Crystal & Symmetry & Case & Method & Result \\
\hline
rhombohedral FeNiTi$_{2}$O$_{6}$ & R3 & - & PBEsol+DMFT & maximum PM-phase persistent d-shell moment 3.805 μ_B; instantaneous d-shell moment (maximum over sites) 3.834 μ_B \\
monoclinic IrRhAl$_{6}$ & C2/m & - & PBEsol+DMFT & maximum PM-phase persistent d-shell moment 0.027 μ_B; instantaneous d-shell moment (maximum over sites) 1.110 μ_B; quasiparticle mass enhancement factor m*/m$_{b}$ 1.008 \\
Fe$_{4}$Zn$_{3}$ & - & slab model of the (001) surface, roughly 10 Å in thickness, a {100} face of the cubic parent, outermost zinc substituted with silver & PBEsol+DMFT & maximum PM-phase persistent d-shell moment 2.039 μ_B; instantaneous d-shell moment (maximum over sites) 2.478 μ_B \\
trigonal Sr$_{3}$ScFe$_{2}$O$_{9}$ & P$\bar{3}$m1 & - & PBEsol+DMFT & maximum PM-phase persistent d-shell moment 3.291 μ_B; instantaneous d-shell moment (maximum over sites) 3.510 μ_B \\